gaseous B(SiMe3)Cl2⁺ (doublet, cation of: dichloro(trimethylsilyl)borane) was studied in ωB97X-D3(BJ), where its Hirshfeld partial charge on boron equals 0.19 e, its Hirshfeld charge on the trimethylsilyl ligand equals 0.57 e, its Hirshfeld charge on each Cl atom equals 0.12 e, its Hirshfeld spin on B equals 0.34, its Hirshfeld spin population on the trimethylsilyl ligand equals 0.39 and its Hirshfeld spin population on each Cl atom equals 0.14.
the elementary step *OH → *H + *O on the Al/Ir-terminated (110) surface of IrAl was studied in harmonic transition-state theory on RPBE//rev-vdW-DF2, where its 200 °C forward rate constant, log10(k/s⁻¹) equals 4.6, its 300 °C forward rate constant, log10(k/s⁻¹) equals 6.1, its 400 °C forward rate constant, log10(k/s⁻¹) equals 7.1 and its log₁₀(k_−1/s⁻¹), reverse step, per site with θ = 1 for each reacting adsorbate, T = 300 °C equals 1.8.
the 8-formula-unit perovskite SrTiO₃ cell containing 1 Mg in place of Ti and 1 vacant O site (lowest arrangement found, stress-free, space group P1, pseudocubic axes a ≤ b ≤ c) was studied in DFT-PBEsol (remark: not checked against measurements; the cell is polar, so this may be a frozen ferroelectric's response; omits the quantum motion that keeps real SrTiO3 non-polar; includes local shifts around the defects), where its ionic polarisation using formal charges equals 4.3 μC cm⁻².
Within HSE06 ΔSCF on r2SCAN+rVV10 geometries, an N atom (bonded to 2 C and Al) of intact adsorbed Al(NMe2)3 on amorphous SiO2 with 4.1 OH per nm² (coverage 0.69 per nm²) (remark: its lab check passed, but had no case like this; one small patch, and a learned potential made the glass; the surface is metastable, as it has a lower form; at best metastable, as a reacted form is lower) is found to have a BE(N 1s) relative to E_vac of the surface prior to adsorption (single-line experimental calibration) of 403.35 eV.
the loss of one H atom from adsorbed HCOOH to the Rh(111) surface, leaving COOH* and H*, at a CO precoverage of 6.0 per nm² (1.01 nm² cell) was studied in harmonic transition-state theory on optB88-vdW//rev-vdW-DF2 (remark: the same calculation in rev-vdW-DF2 missed its lab check on clean surfaces' barriers), where its 200 °C forward rate constant, log10(k/s⁻¹) equals 6.2, its 300 °C forward rate constant, log10(k/s⁻¹) equals 7.1, its 400 °C forward rate constant, log10(k/s⁻¹) equals 7.8 and its log₁₀(k_−1/s⁻¹), reverse step, per site with θ = 1 for each reacting adsorbate, T = 300 °C equals 4.5.
Within optB88-vdW//rev-vdW-DF2, the bond-breaking step that turns adsorbed Hf(NH)Br into adsorbed HfNBr plus hydrogen adatom on Hf/N-terminated HfN(100) (remark: this method puts whole depositions too far uphill; the program warned about an electronic state) is found to have a reaction energy at infinite separation of the adsorbed species of 0.34 eV.
Within ωB97X-D3(BJ), gaseous tBu-dad⁺ (doublet, cation of: 1,4-di-tert-butyl-1,4-diazabutadiene) (remark: the ion is at best metastable) is found to have a minimum C-H bond length of 1.098 angstrom, a max. C-H bond distance of 1.106 angstrom, a C-C bond length (min.) of 1.507 angstrom, a max. bond length d(C-C) of 1.545 angstrom, a minimum C-N bond length of 1.239 angstrom and a max. C-N bond distance of 1.475 angstrom.
Within harmonic transition-state theory on r2SCAN+rVV10//rev-vdW-DF2, the reaction Nb(CH3)Cl* → NbCl* + CH3* on Si-terminated NbSi2(10-12) (remark: the same calculation in rev-vdW-DF2 missed its lab check on barriers) is found to have a 200 °C forward rate constant, log10(k/s⁻¹) of 6.0, a 300 °C forward rate constant, log10(k/s⁻¹) of 7.3, a 400 °C forward rate constant, log10(k/s⁻¹) of 8.2 and a log₁₀(k_−1/s⁻¹), reverse step, per site with θ = 1 for each reacting adsorbate, T = 300 °C of 1.6.
the elementary step SiH₂I* + * → SiHI* + H* on Mo₅Si₃(110) with Si termination was studied in rev-vdW-DF2, where its Si–H distance in the transition state, breaking bond equals 2.81 angstrom, its magnitude of the imaginary vibrational wavenumber at the saddle point, slab kept rigid equals 618 1/cm, its Q_ads^TS (Bader, net) equals -0.74 e and its ZPE correction to E_a,fwd equals -0.07 eV.
Within DFT-r2SCAN, Be on Si's site in zinc-blende GeSi (space group F-43m) is found to have a Bader charge on Be for defect charge state q = -2 of 1.49 e.
Within DD-PBE0, interstitial O in amorphous In-Ga-Zn oxide (In:Ga:Zn = 3:1:2) (at a site where it rests at charge 0 as a peroxide ion, with O bonded to In at 2.12 Å, In at 2.20 Å, and O bonded to Zn at 2.03 Å, In at 2.19 Å, In at 2.27 Å) (remark: a learned potential made the glass; not checked against measurements, and a related check on crystals missed; a single hole may be bound too weakly; one site in one model) is found to have an effective correlation energy U_eff of -0.17 eV.
The solute Au on the (0001) surface of Ru (space group P63/mmc) (unreconstructed, with the A step (close-packed, with a square microfacet), on the vicinal (01-19) surface with terraces 10.5 Å wide on average, between A and B steps in turn, one Au per 8.1 Å of step, with Au as an adatom on the terrace, in an hcp hollow) was studied in DFT-PBEsol, where its z − z(unrelaxed terrace) equals 2.10 angstrom and its minimum Au-Ru distance equals 2.66 angstrom.